Simulation summary

formula & symmetry & case & functional & mean density of states in a window of roughly ±0.4 eV centred on E$_{F}$ [states/eV per atom] \\
\hline
rhombohedral Ta$_{7}$Cu$_{6}$ & R-3m, rhombohedral & - & DFT (LDA) & 0.780 \\
orthorhombic Ba$_{4}$NiBiO$_{8}$ & Cmmm, orthorhombic & +4.5% uniaxial deformation along [001] & AM05 & 0.420 \\
In5B2N5P2 & R3m & - & r2SCAN+rVV10 & 0.183 \\
NbPt4Se8Te2 & P3m1 & +2.4% biaxial strain in the (0001) plane, other dimensions held & DFT (LDA) & 0.377 \\